Simulation summary

SnPbZr2O6 in Pmm2 by PBE => heat of formation -2.52 eV per atom
MgZnO2 (magnesium zinc oxide) in P3m1 by LAK (remark: doubtful: it includes the strain energy of another functional's geometry) => heat of formation -2.37 eV per atom
B4Si in R-3m by LDA => heat of formation 0.25 eV per atom; vs experiment: formation enthalpy = -86.56 kJ/mol, or -0.1794 eV/atom (298 K)
CdGa2As2 in Cmmm by r²SCAN+D3(BJ) => heat of formation 0.13 eV per atom